First-principles data

Calculations on a sheet of Pt3Te2 (space group I4/mmm) (4 layers) with PW91 (remark: doubtful) yield a density of states within about 0.2 eV of the Fermi level of 0.439 states/eV per atom.

With PBE+D3(BJ), we obtain for tetragonal CuSnO₂ (space group P4mm, #99) a density of states within about 0.2 eV of the Fermi level of 0.461 states/eV per atom and a mean Fermi velocity of 3.224 10⁵ m/s.

With DFT-PBE, we obtain for cubic GaRhLi₂ (space group F4̄3m, #216) a density of states within about 0.2 eV of the Fermi level of 0.328 states/eV per atom and a mean Fermi velocity of 7.814 10⁵ m/s.

With DFT-PBEsol, we obtain for a (101) film of SrNi2As2 (about 8 Å thick (on the ordered crystal's own axes), with Sb for the outermost As) a density of states within about 0.2 eV of the Fermi level of 0.751 states/eV per atom.

With DFT-PBE, we obtain for orthorhombic VHfSi₄ (010) (space group Amm2, #38) (5.4 Å slab) a density of states within about 0.2 eV of the Fermi level of 0.715 states/eV per atom.

Calculations on orthorhombic BiSn (001) (space group Cmce, #64) (13.0 Å slab) with DFT (r2SCAN) (remark: doubtful) yield a density of states within about 0.2 eV of the Fermi level of 0.452 states/eV per atom.

Calculations on a (111)-oriented film of tantalum (roughly 13 angstroms thick) with DFT-PBE yield a density of states within about 0.2 eV of the Fermi level of 1.299 states/eV per atom.

Calculations on the (001) surface of MnP-type ZrTe (space group Pnma) (7.0 Å film) with DFT (LDA) yield a density of states within about 0.2 eV of the Fermi level of 0.898 states/eV per atom.

Calculations on a (0001)-oriented film of cobalt (roughly 10 angstroms thick) with DFT (LDA) yield a density of states within about 0.2 eV of the Fermi level of 0.989 states/eV per atom, a spin polarisation near the Fermi level of -53.47 % and a largest spin moment on one atom of 1.633 μB.

Calculations on rhombohedral InAg₂ (112̄0) (space group R3̄m, #166) (7.8 Å slab) with DFT-PBE yield a density of states within about 0.2 eV of the Fermi level of 0.331 states/eV per atom.

Calculations on the (100) surface of W2MoSi6 (space group C2/m) (7.8 Å film) with r2SCAN+SOC yield a density of states within about 0.2 eV of the Fermi level of 0.481 states/eV per atom.

Calculations on cubic ZnMn (110) (space group Pm3̄m, #221) (12.7 Å slab) with DFT-PBE (remark: not the ground state) yield a density of states within about 0.2 eV of the Fermi level of 0.736 states/eV per atom and a largest spin moment on one atom of 3.329 μB.